DFT results

Task: estimate the r2SCAN result for the Sr2Hf3O8 (110) surface (space group C2/m) (terminated by O over O and Sr, from the bulk band edges).
Answer: VBM depth below vacuum 6.14 eV

Task: estimate the r²SCAN with HSE06 band edges result for a substitutional C impurity at the O site (CO) in wurtzite ZnO (space group P6_3mc).
Answer: full width at half maximum of the emission band at 300 K for hole capture at charge 0 0.42 eV

Q: What does r²SCAN with HSE06 band edges give for a substitutional N impurity at the O site (NO) in LaBiCu2O2S2 (space group P4mm) (optimal growth conditions for forming the defect)?
A: The defect formation energy with EF halfway between the VBM and CBM is 2.67 eV.

Task: estimate the HSE06 result for a vacancy on the Br sublattice (VBr) in C28H20Br2HgN8O2 (space group P-1).
Answer: (+/-) defect level above the top of the valence band 1.33 eV and (+/-) defect level below the bottom of the conduction band 1.16 eV

Task: estimate the r2SCAN result for the double perovskite La2ZnIrO6 (11-3) surface (terminated by O over 3 O).
Answer: directionally averaged tensile surface stress 1.2 N/m

Task: estimate the HSE06 result for the R-Nb2O5 (311) surface (terminated by half a layer of O over half a layer of Nb, half a layer of O and O, from the bulk band edges).
Answer: electron affinity χ 5.80 eV
When Nb2O5 (phase not stated) is measured, the electron affinity is 4.33 eV.

Q: What does r2SCAN give for a substitutional Cd impurity at the In site complexed with a substitutional Zn impurity at the In site (CdIn–ZnIn) in zinc-blende InP?
A: The relative energy of the most stable configuration found at 5.91 Å separation (q = -2, closest pair set to zero) is -0.08 eV.

Task: estimate the r²SCAN with HSE06 band edges result for a vacancy on the Mg sublattice (VMg) in CaMg2N2 (space group P-3m1).
Answer: zero-phonon transition energy for electron capture by the q = -1 defect 2.15 eV, lattice relaxation energy for electron capture by the -1 charge state 0.59 eV, mean phonon energy ħω for electron capture at q = -1 53 meV, lower bound to the Huang-Rhys S factor for electron capture at a centre in charge state -1 11.1, classical electron capture barrier ΔEb (initial charge -1) 1.04 eV and peak emission energy Eem for electron capture at charge -1 (if radiative) 1.57 eV

Task: estimate the HSE06 result for the Mg(ClO4)2·2H2O (001) surface (space group C2/m) (terminated by O over Cl, from the bulk band edges).
Answer: electron affinity χ 2.46 eV

Q: What does r²SCAN with HSE06 band edges give for a substitutional Er impurity at the Y site (ErY) in YZn3N3 (space group P6_3/mmc) (chemical potential limit: equilibrium with host decomposition phases)?
A: The formation energy in the 0 charge state with the Fermi level at the valence band maximum is 0.04 eV.

Task: estimate the HSE06 result for a substitutional O impurity at the As site (OAs) in CdSnAsP (space group I2_12_12_1) (remark: further charges may be stable).
Answer: (+/-) defect level above the top of the valence band 0.67 eV and (+/-) defect level below the bottom of the conduction band 0.08 eV

Q: What does r²SCAN with HSE06 band edges give for a substitutional N impurity at the Se site (NSe) in 4M-YSeF (Wyck. 2e, frac. coords [0.59, 0.25, 0.77])?
A: The unpaired electron count at charge +1 is 0.00, the unpaired electron count at charge 0 is 1 and the unpaired electron count at charge -1 is 0.00.

Task: estimate the r²SCAN+rVV10 with HSE06 band edges result for a substitutional N impurity at the P site (NP) in SrPTe3 (space group P2_1/c) (optimal growth conditions for forming the defect).
Answer: defect formation energy with EF halfway between the VBM and CBM 2.84 eV

Q: What does HSE06 give for the X2-Y2SiO5 (110) surface (terminated by SiO2 over O, from the bulk band edges)?
A: The electron affinity χ is 1.25 eV.

Task: estimate the r2SCAN result for the Y6Ru2In (011) surface (space group Immm) (terminated by half a layer of In over Y).
Answer: surface formation energy 1.20 J m⁻²

Task: estimate the r²SCAN+rVV10 with HSE06 band edges result for a substitutional C impurity at the P site (CP) in BaCaZnP2 (space group Cmc2_1) (Wyckoff position 4a at (0, 0.16, 0.55), chemical potentials most favourable to the defect).
Answer: formation energy in the +1 charge state with the Fermi level at the valence band maximum 2.95 eV, formation energy in the 0 charge state with the Fermi level at the valence band maximum 2.75 eV and formation energy in the -1 charge state with the Fermi level at the valence band maximum 3.26 eV

Q: What does HSE06 give for the Bi4CoAl7O18 (100) surface (space group P2) (terminated by Bi over AlO4, from the bulk band edges)?
A: The VBM depth below vacuum is 5.62 eV.

Task: estimate the r²SCAN+U+rVV10 result for the C4H6Mn2O6 (010) surface (space group P2_1/c) (terminated by H2O over O).
Answer: surface formation energy 0.47 J m⁻²

Q: What does r2SCAN give for the YSbF8 (101) surface (space group P2_1/m) (terminated by 2 F over 2 F and F, from the bulk band edges)?
A: The electron affinity χ is 5.20 eV.

Task: estimate the r²SCAN with HSE06 band edges result for a substitutional Zr impurity at the Y site (ZrY) in CaY2S4 (space group Pnma) (4c site at fractional coordinates (0.35, 0.25, 0.3), growth optimized for forming this defect) (remark: further charges may be stable).
Answer: defect formation energy with EF halfway between the VBM and CBM -0.46 eV

Q: What does r2SCAN give for a dilute Ir impurity in fcc Au (remark: it replaces Au)?
A: The impurity solution energy relative to its pure element is 1.29 eV, the solution enthalpy at the solid solubility limit is 1.29 eV, the volume change is -3.9 Å³ per solute atom and the E_bind of the solute with its most strongly bound neighboring vacancy is -0.15 eV.

Q: What does r²SCAN+U+rVV10 give for the Mn(OH)Cl (001) surface (space group Pnma) (terminated by H over Cl)?
A: The surface relaxation Δz of the outer H atoms (relative to the slab center, outward positive) is -0.01 Å.

Task: estimate the r2SCAN result for the (20-1) surface of Y4Ni6Al23 (space group C2/m) (ending in Al over YNi).
Answer: electron work function 3.85 eV

Task: estimate the r²SCAN with HSE06 band edges result for a substitutional Pb impurity at the Bi site (PbBi) in Sr2Bi2O2Se3 (space group C2/m).
Answer: (0/-) defect level above the top of the valence band 0.01 eV and (0/-) defect level below the bottom of the conduction band 1.68 eV